Computed values

According to HSE06, AlB2-type MgB2 (P6/mmm) has a near-Fermi-level density of states (DOS, window half-width ≈ 0.4 eV) of 0.198 states/eV per atom.
According to HSE06, K1 Mg4 Sb3 (R3̄m) has a lowest zone-center optical phonon frequency (negative if imaginary) of 48.96 cm^-1.
At the SevenNet-0 (machine-learned potential) level, C1 Ga1 Re2 (R3m) (remark: doubtful: it relaxed to a cell whose proportions differ from the given one's by over 8%) shows a heat of formation of 0.09 eV atom⁻¹.
According to PBEsol, Ba1 Ga2 Pd3 (P6/mmm) has a K0 of 108 GPa.
According to r2SCAN, Cu1 Nb1 O3 (C2/m) (+3% biaxial strain in the (100) plane, other dimensions held) (remark: without LO-TO splitting) has a highest Γ-point phonon frequency of 865 cm^-1.
At the HSE06 level, Al1 B1 Ga2 N3 P1 (Pm) shows a me* of 0.27 m0.
According to HSE06, Cu1 Ga1 La1 Sc1 (F4̄3m) has a lowest zone-center optical phonon frequency (negative if imaginary) of 71.35 cm^-1.
At the LDA level, Co2 I1 Li1 O6 (R3) (remark: doubtful: the gap is so narrow that the bands may be crossed or inverted) shows a calculated E_gap of 0.14 eV.
According to PBEsol, As2 Ga1 In1 Mg4 N8 (Pm) has a lowest zone-center optical phonon frequency (negative if imaginary) of 107.8 cm^-1, a relative permittivity εr (electronic contribution, averaged over directions) of 5.316 and a static refractive index n(0) averaged over directions of 2.306.
According to HSE06, Cd1 Cs1 Na1 O2 (C2/m) has a lowest zone-center optical phonon frequency (negative if imaginary) of 27.05 cm^-1.
At the RPA@r2SCAN level, F6 Hf1 Sr1 (R3̄m) shows a heat of formation of -3.99 eV atom⁻¹.
At the HISS level, B4N2PAs (P3m1) (at 12 GPa) (remark: without LO-TO splitting) shows a highest Γ-point phonon frequency of 1149 cm^-1.